* calcium orthovanadate (C2/m), (201)-oriented surface: r2SCAN surface energy 0.71 J/m^2